{"formula": "4H-silicon carbide", "case": "missing Si atom adjacent to F incorporated on the C sublattice, on a hexagonal C lattice site and a quasi-cubic Si lattice site, total spin moment 1 μB in the 0 charge state and 0 μB in the -1 charge state", "xc": "DD-r2SCAN", "mass-weighted displacement ΔQ between the charge states (0/-1) [amu^½ Å]": 0.76, "largest displacement of an atom between the charge states (0/-1) [Å]": 0.07}
{"formula": "α-Al2O3", "sg": "R-3c", "case": "Cr on Al's site, net spin 1 μB at charge +2 and 2 μB at charge +1", "xc": "r²SCAN", "mass-weighted displacement ΔQ between the charge states (+2/+1) [amu^½ Å]": 1.08, "largest displacement of an atom between the charge states (+2/+1) [Å]": 0.13}
{"formula": "β-Si3N4", "sg": "P63/m", "case": "interstitial Fe, net spin 2 μB at charge 0 and 3 μB at charge -1, in a metastable form at charge 0", "xc": "HSE06", "remark": "a lower electronic state was found", "mass-weighted displacement ΔQ between the charge states (0/-1) [amu^½ Å]": 4.14, "largest displacement of an atom between the charge states (0/-1) [Å]": 0.47}
{"formula": "low quartz (silica)", "case": "Pd incorporated on the Si sublattice, total spin moment of 2 μB in the 0 charge state and 1 μB in the -1 charge state, with a metastable structure in the -1 charge state", "xc": "r²SCAN", "remark": "the spin is unsure; a lower state was found", "mass-weighted displacement ΔQ between the charge states (0/-1) [amu^½ Å]": 3.43, "largest displacement of an atom between the charge states (0/-1) [Å]": 0.36}
{"formula": "monoclinic hafnium oxide", "case": "Au incorporated on the Hf sublattice, M_tot = 0 μ_B at q = -1, M_tot = 1 μ_B at q = -2", "xc": "HSE06", "mass-weighted displacement ΔQ between the charge states (-1/-2) [amu^½ Å]": 2.48, "largest displacement of an atom between the charge states (-1/-2) [Å]": 0.17}
{"formula": "wurtzite aluminum nitride", "case": "Ru incorporated on the Al sublattice, M_tot = 0 μ_B at q = +1, M_tot = 1 μ_B at q = 0", "xc": "r²SCAN", "mass-weighted displacement ΔQ between the charge states (+1/0) [amu^½ Å]": 1.21, "largest displacement of an atom between the charge states (+1/0) [Å]": 0.15}
{"formula": "diamond cubic silicon", "case": "N-vacancy complex, M_tot = 1 μ_B at q = 0, M_tot = 0 μ_B at q = -1", "xc": "DD-r2SCAN", "remark": "the spin is unsure", "mass-weighted displacement ΔQ between the charge states (0/-1) [amu^½ Å]": 4.03, "largest displacement of an atom between the charge states (0/-1) [Å]": 0.41}
{"formula": "InGaZnO4", "sg": "P2/m", "case": "Sn on Ga's site next to a vacancy of O, with its cations ordered, on the O site with 2 Ga + 2 Zn neighbours at a mean 1.99 Å, net spin 0 μB at charge +3 and 1 μB at charge +2, in a metastable form at charge +3", "xc": "r²SCAN", "remark": "one charge is never the lowest (negative U); the pair isn't bound at some charges; one charge would lose its carrier to a band", "mass-weighted displacement ΔQ between the charge states (+3/+2) [amu^½ Å]": 5.42, "largest displacement of an atom between the charge states (+3/+2) [Å]": 0.40}
{"formula": "Si₂N₂O (disilicon dinitride oxide)", "sg": "Cmc2₁, orthorhombic", "case": "Zn incorporated on the Si sublattice, M_tot = 1 μ_B at q = -1, M_tot = 0 μ_B at q = -2", "xc": "HISS", "mass-weighted displacement ΔQ between the charge states (-1/-2) [amu^½ Å]": 1.54, "largest displacement of an atom between the charge states (-1/-2) [Å]": 0.13}
{"formula": "diamond-cubic germanium", "sg": "Fd3̄m, cubic", "case": "Ir substitutional, M_tot = 1 μ_B at q = 0, M_tot = 0 μ_B at q = -1", "xc": "r²SCAN", "remark": "the spin is unsure; one charge would lose its carrier to a band", "mass-weighted displacement ΔQ between the charge states (0/-1) [amu^½ Å]": 5.76, "largest displacement of an atom between the charge states (0/-1) [Å]": 0.22}
{"formula": "O_i near the a-HfO₂/a-InGaZn₄O₇ interface", "case": "depth of 1.2 Å in amorphous HfO₂ from interface 1, 2 O neighbor(s) in charge state +2, 2 Hf and 1 Zn neighbor(s) in charge state -2", "xc": "HSE06", "remark": "one site in one model; the glass itself may hold the carrier; includes a wider rearrangement of the stack; the defect moves or rebonds away from this site; this method missed its lab check; includes rebonding", "mass-weighted displacement ΔQ between the charge states (0/-2) [amu^½ Å]": 9.3}
{"formula": "wurtzite GaN", "sg": "P63mc", "case": "Sb on N's site, net spin 1 μB at charge +1 and 0 μB at charge 0", "xc": "HISS", "mass-weighted displacement ΔQ between the charge states (+1/0) [amu^½ Å]": 1.49, "largest displacement of an atom between the charge states (+1/0) [Å]": 0.10}